{"formula": "NaGe₂N₃", "sg": "Cmc2₁", "xc": "r²SCAN", "wavenumber ν̃ of the most intense IR line [cm-1]": 668, "infrared intensity IIR of the strongest IR-active phonon [km/mol]": 1160, "total IR intensity [km/mol]": 5534, "frequency of the highest polar LO mode [cm-1]": 996}
{"formula": "SrTiIrO₆", "sg": "P312", "xc": "r2SCAN and HSE06", "wavenumber ν̃ of the most intense IR line [cm-1]": 251, "infrared intensity IIR of the strongest IR-active phonon [km/mol]": 5806, "total IR intensity [km/mol]": 12725, "frequency of the highest polar LO mode [cm-1]": 725}
{"formula": "CuAuSeS₃", "sg": "P2₁/m", "xc": "r²SCAN", "wavenumber ν̃ of the most intense IR line [cm-1]": 334, "infrared intensity IIR of the strongest IR-active phonon [km/mol]": 54.7, "total IR intensity [km/mol]": 218, "frequency of the highest polar LO mode [cm-1]": 443}
{"formula": "Sr2ScSbO6", "sg": "C2/m", "xc": "r²SCAN", "wavenumber ν̃ of the most intense IR line [cm-1]": 284, "infrared intensity IIR of the strongest IR-active phonon [km/mol]": 1335, "total IR intensity [km/mol]": 9045, "frequency of the highest polar LO mode [cm-1]": 765}
{"formula": "Mg2Zn3SeS4", "sg": "I-4m2", "xc": "r²SCAN", "wavenumber ν̃ of the most intense IR line [cm-1]": 278, "infrared intensity IIR of the strongest IR-active phonon [km/mol]": 721, "total IR intensity [km/mol]": 3028, "frequency of the highest polar LO mode [cm-1]": 406}
{"formula": "iron metagermanate clinopyroxene", "sg": "C2/c", "xc": "r2SCAN+U and HSE06", "wavenumber ν̃ of the most intense IR line [cm-1]": 737, "infrared intensity IIR of the strongest IR-active phonon [km/mol]": 502, "total IR intensity [km/mol]": 2890, "frequency of the highest polar LO mode [cm-1]": 863}
{"formula": "Ba3TaAs3O", "sg": "Pnma", "xc": "r2SCAN+rVV10 and r2SCAN", "wavenumber ν̃ of the most intense IR line [cm-1]": 677, "infrared intensity IIR of the strongest IR-active phonon [km/mol]": 717, "total IR intensity [km/mol]": 2535, "frequency of the highest polar LO mode [cm-1]": 696}
{"formula": "ZnMo₂O₄", "sg": "Fd-3m", "xc": "r2SCAN+U and HSE06", "wavenumber ν̃ of the most intense IR line [cm-1]": 441, "infrared intensity IIR of the strongest IR-active phonon [km/mol]": 3070, "total IR intensity [km/mol]": 4248, "frequency of the highest polar LO mode [cm-1]": 625}